Computed values

At the r2SCAN level, Ca3Mg4In4 (space group Immm) shows a real part of the dielectric function at 633 nm of -6.0 and an imaginary dielectric function ε2(633 nm) of 29.
At the r2SCAN level, hexagonal Y₂Ir₇B₃ (space group P6/mmm, hexagonal) shows a number of electrons in occupied 4d states per Y atom of 2.0, a DOS-weighted average of E − EF over occupied Y 4d states of -3.10 eV, a number of electrons in occupied 5d states per Ir atom of 7.9, a DOS-weighted average of E − EF over occupied Ir 5d states of -3.56 eV, a number of electrons in occupied 2p states per B atom of 2.5 and a DOS-weighted average of E − EF over occupied B 2p states of -5.41 eV.
At the r2SCAN+rVV10 level, monoclinic ordered CsNaPSe₃ (space group C2/m, monoclinic) shows a shortest P–Se bond length of 2.19 Å, a shortest Na–Se bond length of 2.85 Å and a shortest Cs–Se bond length of 3.61 Å.
At the r2SCAN+rVV10 level, rhombohedral C₁₂H₂₄B₂F₈GdNa₅O₂₁ (space group R32, rhombohedral) shows an average Bader volume per Na atom of 8.1 Å³, an average Bader volume per Gd atom of 13.3 Å³, an average Bader volume per H atom of 4.1 Å³, an average Bader volume per B atom of 1.0 Å³, an average Bader volume per C atom of 6.3 Å³ and an average Bader volume per O atom of 16.0 Å³.